| formula | space group | system | method | remark | ZPE-uncorrected E_bind(I_i–vacancy) with attraction taken as positive [eV] | trapping energy of interstitial iodine at the vacancy (positive if trapping is favourable, including r2SCAN zero-point energy) [eV] |
|---|---|---|---|---|---|---|
| IrO2 | P42/mnm | I trapped at a vacancy of Ir, I next to 6 O | RPBE on rescaled r2SCAN geometries | not checked against measurements; the small cell strains the interstitial, raising its energy | 6.99 | 7.00 |